Simulation summary

Calculations on CH3CH2OH* → CH2CH2OH* + H* on Ru(0001) precovered with 0.6 cymene nm⁻² (1.59 nm² cell, cymene: p-cymene) with harmonic transition-state theory on optB88-vdW//rev-vdW-DF2 (remark: the same calculation in rev-vdW-DF2 missed its lab check on clean surfaces' barriers; any barrier to entering the layer is left out) yield a log10 of the reaction probability per collision from the gas (300 °C, if the layer doesn't block it) of -3.3.